DFT results

GeSb₂Se₄ (space group R3̄m, No. 166) | HSEsol | calculated bandgap: 0.00 eV
In₂TeSe (space group Cm, No. 8), [001], [010] shear strain component = +2.25% | PBE0@PBE | calculated lowest direct band-gap energy E_dir: 1.442 eV
B₂SbAs (space group R3m, No. 160) | r2SCAN meta-GGA | atomic volume: 16.0 A^3/atom
Zr₂HfN₃ (space group P3̄m1, No. 164) | r2SCAN meta-GGA | heat of formation: -2.00 eV atom⁻¹
TlAlH4 (space group I-4m2) | HSE06@PBE | calculated bandgap: 3.17 eV
beta-Nb2N (space group P-31m), -1.2% biaxial strain in the (0001) plane | DFT (PBEsol) | unit-cell edge length a: 5.200 Å | lattice parameter c: 4.998 Å | density ρ: 8.505 g cm⁻³ | nearest-neighbor distance averaged over all atoms: 2.136 Å | minimum first-shell coordination distance d_min of N: 2.134 Å | longest N–neighbour distance in the first coordination sphere: 2.140 Å; vs expt.: unstrained Nb2N (phase not stated): density = 8.08 g/cm³; unstrained Nb2N (β, P-31m): a = 5.267, c = 4.988 Å
SnZrS₄, atomically thin sheet | r2SCAN meta-GGA | valence band maximum below the vacuum level: 6.93 eV
Cd₂GeSiO₆ (space group R3, No. 146) | HSE06@PBE | calculated bandgap: 3.72 eV